Calculated properties

According to r2SCAN+rVV10, the reaction N-H* + Hf(MeCp)2Me(OMe) → N-Hf(MeCp)2Me* + MeOH (with that N pulled off the surface, so that the unit has no bond to the surface; Hf(MeCp)2Me(OMe) = methoxo(methyl)bis(methylcyclopentadienyl)hafnium) on AlN(0001) with θ(NH2) = 0.75 and θ(NH3) = 0.25 per top-layer Al atom (1.00 nm² cell) (remark: the polar slab has an unscreened field) has a Bader charge on the reacting N atom in the transition state of -1.32 e, a Bader charge on the reacting H atom in the transition state of 0.60 e, a Bader charge on the reacting Hf atom in the transition state of 2.26 e and a Bader charge on the reacting O atom in the transition state of -1.24 e. According to RPBE, the Mo/W2C/Mo trilayer of bcc Mo(110) and approximately 10 Å of W2C quenched from the melt (the lowest in energy of 3 small samples, listed from the bottom up, close-packed rows parallel) (remark: the same calculation in r2SCAN missed its lab check; a learned potential made the glass; the film has reacted with the leads) has an unrelaxed work of separation at the weakest rigid cut of 5.07 J m⁻², a relaxed W_sep at the weakest rigid cut of 4.11 J m⁻², a W_sep (rigid), lower Mo to W2C of 5.94 J m⁻² and a rigid W_sep at the W2C/upper Mo interface of 5.83 J m⁻². At the r2SCAN+rVV10 level, the reaction H* + H* → H2(g) (recombinative desorption) at neighbouring atoms of two dimers in one row (Si-H and Si-H) on otherwise clean Si(001)-2×1, strained by −3.0% in its plane (2.22 nm² cell) shows a R(H-H) in the transition-state geometry, new bond of 0.89 Å, a transition-state interatomic distance of the Si–H bond broken in the reaction, smaller of two values of 1.90 Å, a transition-state interatomic distance of the Si–H bond broken in the reaction, larger of two values of 2.00 Å and a lower bound on the imaginary vibrational wavenumber of the transition state of 315 cm⁻¹. According to r2SCAN ΔSCF, an O atom (neighbours Zn at 1.92 Å (which has 4 O), Zn at 1.95 Å (4 O), In at 2.15 Å (6 O); 2.3 Å from the defect) at an O vacancy (charge +2; the missing O was bonded to 2 In, 1 Ga and 1 Zn; nearest metals In at 1.9 Å, Zn at 2.0 Å, Ga at 2.4 Å, In at 2.6 Å and Zn at 3.2 Å) in non-crystalline In–Ga–Zn oxide with [In]:[Ga]:[Zn] = 1:1:4 (remark: not checked against measurements; a learned potential made the glass; without the cell's charged background, about 0.2 eV higher per unit of positive charge) has a XPS chemical shift ΔE_b of the O 1s level relative to its mean in the defect-free film of -0.06 eV. At the RPBE on rescaled rev-vdW-DF2 geometries level, C substituting for one Ti atom at a depth of 0.2 Å in Si/Ti-terminated Ti5Si3(0001) (C relaxes off the site) (remark: the same calculation in rev-vdW-DF2 missed its lab check on pure metals) shows a ΔE for host + CH4(g) → host with C in place of one Ti + 2 H2(g) + Ti(s) of 1.97 eV and an E_segr from a like site at 5.1 Å depth to this site (negative if exothermic) of -1.72 eV. At the PBEsol ΔSCF on HSE06 geometries level, an O atom (bonded to 2 Si at 1.57 to 1.80 Å with an angle of 144°; 3.6 Å from the defect's centre; 3.1 Å into the amorphous SiO2 from the interface) at an O dangling bond (backed by one Si) (charge -1; 4.0 Å into the amorphous SiO2 from the interface) in a stack of SiO2 on (001)-oriented Si (remark: atoms' shifts narrowly missed their lab check; one small model of the interface) shows an O 1s binding energy shift relative to the average inside the defect-free amorphous SiO2 of -2.46 eV, an initial-state part of ΔE_B(O 1s) w.r.t. the mean E_B of interior sites in amorphous SiO2 with the defect absent of -2.08 eV and a final-state relaxation component of the oxygen 1s photoemission shift from the average line inside the amorphous SiO2 before the defect is introduced of -0.38 eV. According to rev-vdW-DF2, CHCC on Al/Sc-terminated Al3Sc(111) has a shortest C–Al bond length between adsorbate and surface of 2.00 Å, a shortest C–Sc bond length between adsorbate and surface of 2.27 Å, a length of the longest C-C bond within the adsorbed species of 1.35 Å and an intramolecular C–H bond length of the adsorbed species of 1.09 Å. According to ωB97X-D3(BJ), gaseous GaMe2(iPr)⁻ (doublet, anion of: isopropyldimethylgallium) (remark: the ion is at best metastable) has a distance from the Ga centre to the nearest ligand C atom of 2.038 Å, a maximum Ga–C distance (central atom to ligand) of 2.046 Å, a smallest C–Ga–C valence angle of 109 degrees and a max. bond angle C-Ga-C of 110 degrees. According to LAK ΔSCF on r2SCAN geometries, a Ga atom (neighbours O at 1.74, 1.76 and 1.78 Å; nearest metal Ga at 3.07 Å; 2.49 Å from the defect) at an O vacancy (charge +2; the missing O was bonded to 1 In, 1 Ga and 1 Zn; nearest metals Zn at 2.2 Å, Ga at 2.5 Å, In at 2.7 Å, Ga at 3.2 Å and In at 3.4 Å) in amorphous InGaZnO4 generated with a cooling rate of 3 K/ps (remark: not checked against measurements; a learned potential made the glass; without the cell's charged background, about 0.2 eV higher per unit of positive charge) has a XPS chemical shift ΔE_b of the Ga 2p level relative to its mean in the defect-free film of 0.91 eV. According to hybrid DFT (HSE06), ZrNiSb (space group Pnma) (r2SCAN structure, axes b < a < c) has an areal ballistic conductance for transport normal to the (111) plane of 0.327 ×10¹⁵ S/m². At the transition-state theory on HSE06-D3(BJ)//r2SCAN+rVV10 level, the etch step (*N)SiF3 + H(g) → *NH + SiF3(g) (H• breaking the last Si-N back bond, from the N side; once the site has reacted with 2 HF) on amorphous Si3N4 with 4.3 F and 4.3 NH per nm² (at a site with one Si that starts bonded to F at 1.57, F at 1.58, F at 1.58 and N at 1.67 Å, whose 1.67 Å bond breaks, 1.16 nm² cell) (remark: this method missed its lab check on barriers; a lower path may exist; its edge-sharing tetrahedra may be unusually reactive; one patch of a glass that a learned potential made; one site of one small amorphous model; semilocal DFT tends to lower or remove radicals' barriers; the surface is metastable, as it has a lower form) shows a base-10 logarithm of the reaction rate in s⁻¹ per unoccupied site, starting from the gaseous reactant at 1 Torr and 25 °C of -17.1, a base-10 logarithm of the reaction rate in s⁻¹ per unoccupied site, starting from the gaseous reactant at 1 Torr and 250 °C of -7.6 and a base-10 logarithm of the reaction rate in s⁻¹ per unoccupied site, starting from the gaseous reactant at 1 Torr and 600 °C of -2.5. At the r2SCAN+rVV10 level, single Y atom on unsupported graphene with one V_C point defect (remark: not checked against measurements) shows a through-sheet diffusion barrier from where the atom lands of 5.36 eV. According to ωB97M-V//ωB97X-D3(BJ), electron-impact dissociative attachment of CoF3 gas forming CoF2 and F⁻ (remark: not checked against measurements) has a thermochemical threshold at 0 K of -0.43 eV. According to DFT (r2SCAN), H_{i} in rutile GeO2 (space group No. 136) (in the lowest form on its migration path) (remark: not checked against measurements) has a lowest of the three principal elastic dipole components, charge +1, Fermi level pinned to the VBM (positive = lattice dilation) of -1.5 eV, an intermediate principal value of the elastic dipole tensor (positive = expansive) for charge state +1, Fermi level at the VBM of 4.1 eV and a most positive principal value of the elastic dipole tensor for charge state +1, Fermi level pinned at the VBM (positive for an expansive defect) of 11.1 eV. At the RPBE level, the coincidence interface of Mo(110) with N-terminated wurtzite AlN(000-1) (matched at 6:5 surface cells, rotated by 19.5°, AlN strained by 1.4% and -0.6%) (remark: the same calculation in r2SCAN missed its lab check; an idealized interface) shows a thermodynamic work of adhesion of 3.42 J m⁻². According to ωB97X-D3(BJ), the transition state of the gas-phase ligand exchange Rh(acac)(cod) + Zn(C2H5)2 → Rh(C2H5)(cod) + Zn(C2H5)(acac) (singlet path; acac: acetylacetonate, cod: 1,5-cyclooctadiene) has a Rh···O separation in the bond undergoing cleavage of 2.08 Å, a MBO(Rh–O) for the breaking bond of 0.43, a Zn···C separation in the bond undergoing cleavage of 2.04 Å, a MBO(Zn–C) for the breaking bond of 0.74, a d(Rh–C) of the forming bond of 2.48 Å and a Mayer's bond order for the nascent rhodium-carbon bond of 0.29.